DFT results

compound & space group & system & method & theoretical band gap E$_{g}$ [eV] \\
\hline
CdMgSe$_{3}$Zn & P6$_{3}$mc & external pressure of 6 GPa & HSE06 hybrid DFT & 2.38 \\
AgHgKS$_{2}$ & C2/m & -1.5% (010) biaxial strain & GW (G0W0 from HSE06) & 1.52 \\
AgS$_{4}$Zn$_{2}$ & Fd$\bar{3}$m & lattice parameters set to Co$_{2}$AgS$_{4}$ values & HSE06 hybrid DFT & 0.00 \\
AgErSi & P$\bar{6}$2m & - & DFT (PBEsol) & 0.00 \\